Calculations on a Zn atom (with a share of the trapped electrons; neighbours O at 1.94 and 2.06 Å; nearest metal Zn at 2.43 Å; 2.04 Å from the defect) at interstitial H (charge -1; as a hydroxyl; nearest metals Zn at 2.0 Å, Zn at 2.3 Å, Zn at 2.5 Å, Zn at 2.5 Å and Zn at 2.8 Å) in non-crystalline In-Zn oxide of metal composition In:Zn = 1:5 with LAK ΔSCF on r²SCAN geometries (remark: not checked against measurements; a learned potential made the glass; it may ionize in a larger cell; metals trap two of the electrons, and in HSE06 such forms are almost never as stable as charge +1; without the cell's charged background, about 0.2 eV higher per unit of positive charge) yield a XPS chemical shift ΔEb of the Zn 2p level relative to its mean in the defect-free film of 0.44 eV.
With HSE06 ΔSCF on r²SCAN geometries, we obtain for a Zn atom (neighbours O at 1.94, 1.96 and 2.05 Å; H at 1.66 Å; nearest metal Ga at 2.91 Å; 1.66 Å from the defect) at an O vacancy holding one H (charge +1; as H on metal; the missing O was bonded to 1 In and 2 Zn; nearest metals Zn at 1.9 Å, In at 1.9 Å, Zn at 1.9 Å, Ga at 3.5 Å and Ga at 3.7 Å) in amorphous In-Ga-Zn-O (In:Ga:Zn = 1:2:1) (remark: not checked against measurements; a learned potential made the glass; includes a lasting rearrangement of the glass; without the cell's charged background, about 0.2 eV higher per unit of positive charge) a XPS chemical shift ΔEb of the Zn 2p level relative to its mean in the defect-free film of 0.57 eV.
Calculations on a Zn atom (with a share of the trapped electrons; neighbours O at 1.95, 1.98 and 2.03 Å; nearest metal Zn at 2.45 Å; 2.58 Å from the defect) at interstitial H (charge -1; as a hydroxyl; nearest metals Zn at 2.3 Å, Ga at 2.4 Å, Ga at 2.5 Å, Zn at 2.6 Å and Ga at 3.3 Å) in non-crystalline Ga-Zn oxide of metal composition Ga:Zn = 2:1 with HSE06 ΔSCF on r²SCAN geometries (remark: not checked against measurements; a learned potential made the glass; it may ionize in a larger cell; metals trap two of the electrons; without the cell's charged background, about 0.2 eV higher per unit of positive charge) yield a XPS chemical shift ΔEb of the Zn 2p level relative to its mean in the defect-free film of -1.10 eV.
Calculations on a Zn atom (neighbours O at 1.93, 2.18 and 2.36 Å; H at 1.53 Å; nearest metal Zn at 2.83 Å; 1.53 Å from the defect) at an O vacancy holding two H (charge 0; as two H on metals; the missing O was bonded to 1 Ga and 3 Zn; nearest metals Ga at 1.8 Å, Zn at 2.1 Å, Zn at 2.2 Å, Zn at 3.1 Å and Zn at 3.2 Å) in non-crystalline Ga-Zn oxide of metal composition Ga:Zn = 1:2 with HSE06 ΔSCF on r²SCAN geometries (remark: not checked against measurements; a learned potential made the glass; includes a lasting rearrangement of the glass) yield a XPS chemical shift ΔEb of the Zn 2p level relative to its mean in the defect-free film of 0.59 eV.